Calculated properties

## GaAs, As vacancy complexed with a Si-for-As substitution (VAs–SiAs), charge -1, spin 1/2, about C1 symmetry, nucleus: As with 4 Ga at 2.44 to 2.48 Å, 2.48 Å from the atom with the most spin
DD-PBE0 on HSE06 geometries results
remark: this charge is never the stable one
⁷⁵As NQCC: 29.9 MHz
Voronoi atomic spin population ρ: 0.060 electrons